Simulation summary

formula, space group, system, theory, result
NdCo9Si4, I4/mcm, (112) surface, DFT-r2SCAN, surface energy σ 2.27 J/m2
Mg4TeSe3, R-3m, -, DFT-r2SCAN, E_form -1.32 eV atom⁻¹